DFT (PBEsol) run on HgMg2SeTe2 (space group P3m1) (remark: without LO-TO splitting) finished: highest zone-center phonon = 268 cm-1
PBE+U run on LiErSe2 (space group R-3m) finished: magnetic moment = 0.8 μB/atom
DFT (PBE) run on GaInLi2O4 (space group P2/m) finished: electron effective mass = 0.34 m_e
GW (G0W0@PBE) run on rock salt sodium chloride, uniaxial strain ε = -1.5% along [111] finished: theoretical smallest direct gap = 8.086 eV [measured: unstrained NaCl (NaCl type, Fm-3m): band gap = 8.5 eV]
DFT (PBEsol) run on AgW6 (space group Fmmm), biaxial ε∥ = -1.6%, (100) plane finished: longest distance from Ag to its first shell of neighbours = 3.205 Å, strain normal to the (100) plane = 1.596 %
DFT (PBEsol) run on InVO4 (space group I41/amd) finished: lowest optical phonon at the zone centre (negative if imaginary) = 34.57 cm⁻¹, mean electronic relative permittivity = 4.838, long-wavelength refractive index (mean over directions) = 2.200, birefringence (extraordinary less ordinary index) = 0.143
DFT (PBEsol) run on TiWTaN3 (space group P-62m) finished: volume = 11 Å³/atom
DFT (PBEsol) run on Hf4CN2 (space group Cmme), biaxial ε∥ = -0.8%, (001) plane finished: lattice constant a = 6.338 Å, lattice constant b = 9.021 Å, lattice constant c = 6.430 Å, density = 13.62 g/cm³, mean distance to the nearest neighbour = 2.212 Å, shortest distance from C to its first shell of neighbours = 2.254 Å
PW91+U run on ZrCoLa2O6 (space group P4/mmm) finished: theoretical band gap = 0.0 eV
DFT (r2SCAN) run on MnAg2Si (space group Fm-3m) finished: density of states within about 0.2 eV of the Fermi level = 0.243 states/eV per atom, mean Fermi velocity = 8.255 10⁵ m/s, spin polarisation near the Fermi level = -19.96 %, largest spin moment on one atom = 4.136 μB
hybrid DFT (HSE06) run on ordered CoGe0.5Si0.5 (space group P21) (remark: doubtful: the step to a band edge, which was taken from another method's bands, may not hold here) finished: theoretical band gap = 0.0 eV
DFT (PBEsol) run on NbHfN2 (space group P-6m2) finished: formation energy = -1.6 eV/atom
DFT (PBE) run on Ga2AlInN3P (space group Pm), biaxial ε∥ = -3%, (001) plane finished: volume = 14 Å³/atom
PET-OMAD-S (machine-learned potential) run on In5P2As2Sb (space group R3m) finished: elastic constant C44 = 22.96 GPa
LAK run on NbTaLu2O8 (space group C2) finished: hole mass (harmonic mean over directions) = 1.813 m_e
HSEsol run on Li2CoMn3O8 (space group R3m), +1% biaxial strain in the (0001) plane finished: theoretical band gap = 1.9 eV